Simulation summary

With r²SCAN+rVV10 + harmonic transition-state theory on rescaled r²SCAN geometries and vibrations, we obtain for Ar migration by the interstitial mechanism in ZrN (space group Fm-3m) (at rest Ar takes a site of N and pushes that atom out, under 1 bar of Ar, as if the solution stayed dilute and no compound formed) (remark: not checked against measurements; the small cell strains the interstitial, raising its energy; the small cell strains the saddle, raising its energy; one saddle of the network is mostly a move of host atoms, with an assumed prefactor) a log₁₀ of the permeability Φ (atoms m⁻¹ s⁻¹) at 100 °C of -177.1, a log₁₀ of the permeability Φ (atoms m⁻¹ s⁻¹) at 400 °C of -91.4 and a log₁₀ of the permeability Φ (atoms m⁻¹ s⁻¹) at 800 °C of -51.6.

Calculations on S migration by the interstitial mechanism in NbAl3 (space group I4/mmm) (in the fastest direction, nearly isotropic, under 1 bar each of H2S and H2, as if the solution stayed dilute and no compound formed) with r²SCAN+rVV10 + harmonic transition-state theory on rescaled r²SCAN geometries and vibrations (remark: not checked against measurements; reaching this path from the most stable site may cost more) yield a log₁₀ of the permeability Φ (atoms m⁻¹ s⁻¹) at 100 °C of -47.0, a log₁₀ of the permeability Φ (atoms m⁻¹ s⁻¹) at 400 °C of -17.2 and a log₁₀ of the permeability Φ (atoms m⁻¹ s⁻¹) at 800 °C of -3.2.

With r²SCAN+rVV10 + harmonic transition-state theory on rescaled r²SCAN geometries and vibrations, we obtain for interstitial C diffusion in cubic titanium nitride (space group Fm-3m) (C_N at rest (N ejected), p(CH4) = p(H2) = 1 bar, infinite dilution, compound formation suppressed) (remark: not checked against measurements; a lower path may have been missed) a log₁₀ of the permeability Φ (atoms m⁻¹ s⁻¹) at 100 °C of -86.5, a log₁₀ of the permeability Φ (atoms m⁻¹ s⁻¹) at 400 °C of -35.5 and a log₁₀ of the permeability Φ (atoms m⁻¹ s⁻¹) at 800 °C of -11.6.

With PBEsol + harmonic transition-state theory on rescaled r²SCAN geometries and vibrations, we obtain for interstitial S diffusion in orthorhombic molybdenum mononitride (space group Pnma) (kick-out configuration with S in place of N at the energy minimum, transport along the fastest axis [010], 1 bar S2 atmosphere, hypothetical dilute solution with no compound forming) (remark: not checked against measurements; the defect's cell may have distorted, which slightly raises its energy; the small cell strains the interstitial, raising its energy; the barrier along one axis is at rougher settings; a lower path may have been missed) a log₁₀ of the permeability Φ (atoms m⁻¹ s⁻¹) at 100 °C of -91.5, a log₁₀ of the permeability Φ (atoms m⁻¹ s⁻¹) at 400 °C of -43.2 and a log₁₀ of the permeability Φ (atoms m⁻¹ s⁻¹) at 800 °C of -20.7.